Calculated properties

At the LDA level, a neutral I vacancy in ZrCl2I2 in P2/c (30-atom cell, from the pure elements) (remark: doubtful: it includes the strain energy of another functional's geometry) shows a formation energy E_f of 2.58 eV.

According to PBEsol, a neutral C-on-Ge antisite (site 2 of 3) in Ge3Si6C in Imm2 (50-atom cell, from the pure elements) has a formation energy E_f of 0.53 eV.

At the r2SCAN+D3(BJ) level, neutral Rh_Ag in RhAg2Cl6 in R-3 (36-atom cell, from the pure elements) shows a formation energy E_f of -1.27 eV.

At the LDA level, neutral Vac_Pd in PdVTi3Si3 in Pm (32-atom cell, from the pure elements) (remark: doubtful: it includes the strain energy of another functional's geometry) shows a formation energy E_f of 2.26 eV.

According to vdW-DF-cx, neutral V_Sb in Ba5SbP2 in Fmmm (32-atom cell, from the pure elements) (remark: doubtful: it includes the strain energy of another functional's geometry) has a formation energy E_f of 5.05 eV.

At the rMS-RPBEl level, neutral Te_Pd (site 1 of 5) in Pd14CrTe in P4/mmm (32-atom cell, from the pure elements) (remark: doubtful: it includes the strain energy of another functional's geometry) shows a formation energy E_f of -1.09 eV.

According to r2SCAN+D3(BJ), neutral Hf_i in HfSeTe in C2/m (36-atom cell, from the pure elements) has a formation energy E_f of -0.44 eV.

At the r²SCAN level, neutral V_Br (site 2 of 2) in AuFr4Br3 in Cmmm (32-atom cell, from the pure elements) shows a formation energy E_f of 4.23 eV.